We ran DFT (PBEsol) on Mg2SnSiN4 [I-4] and found that its volume is 12.2 Å³ per atom.
We ran PBE+D3(BJ) on ZrSnS2Se2 [Pm] and found that its volume is 23.8 Å³ per atom.